Sr2MgMn2P2O2 (space group I4/mmm), (103) surface by r2SCAN -> γ_surf 1.0 J/m2
Ta4Mn5CoAl2 (space group Amm2, #38), (111) slab by r2SCAN -> γ_surf 2.7 J/m2
Hf3Ta2InGaSi (space group P21/m), (10-1) surface by r2SCAN -> γ_surf 2.0 J/m2
Ni3Pd5Ag (space group I4mm, #107), (001) slab by PBEsol -> γ_surf 1.5 J/m2
YFe2B2 (space group I4/mmm, #139), (105) slab by PBEsol -> γ_surf 2.4 J/m2
Be7B2C3 (space group P63mc, #186), (10-11) slab by r2SCAN (remark: may be polar) -> γ_surf 1.9 J/m2
Y4CoPd3Sb4 (space group P-43m, #215), (111) slab by r²SCAN+rVV10 -> γ_surf 1.6 J/m2
tetragonal perovskite BaTiO3, (100) slab by r2SCAN -> γ_surf 1.2 J/m2
Ti4Mn2InSn (space group P-4m2), (103) surface by r2SCAN -> γ_surf 1.6 J/m2
Ca2NiSi3 (space group Fmmm, #69), (111) slab, spin-restricted by r2SCAN -> γ_surf 1.1 J/m2
RhPdSn (space group Pnma, #62), (100) slab by r2SCAN -> γ_surf 1.3 J/m2
Ni8Pd (space group I4/mmm, #139), (110) slab by r2SCAN -> γ_surf 2.3 J/m2
ScTi4Mn2 (space group R-3m), (02-27) surface by r2SCAN -> γ_surf 1.8 J/m2
MnO (space group P42/mnm, #136), (100) slab by r2SCAN -> γ_surf 0.8 J/m2
Cu4Ti3O8 (space group P2/c), (011) surface by r2SCAN -> γ_surf 0.6 J/m2
SrCaTiGeO6 (space group Pc, #7), (210) slab by r2SCAN -> γ_surf 1.2 J/m2
Y3Rh2Sb3 (space group P21/m), (10-2) surface by r2SCAN -> γ_surf 1.1 J/m2
beta-TeO3, (10-10) slab by r²SCAN+rVV10 -> γ_surf 1.7 J/m2
In3Ti2S8 (space group Imm2, #44), (101) slab by r2SCAN -> γ_surf 0.2 J/m2
NaGdCr4S8 (space group Pmn21), (010) surface by r2SCAN -> γ_surf 0.5 J/m2
Ca2TiReO6 (space group P21/c, #14), (100) slab by r2SCAN -> γ_surf 1.5 J/m2
Fe3Ni (space group P4/mmm, #123), (101) slab by r2SCAN -> γ_surf 2.5 J/m2
Pb2HfReO6 (space group C2/m, #12), (20-1) slab by r2SCAN -> γ_surf 1.0 J/m2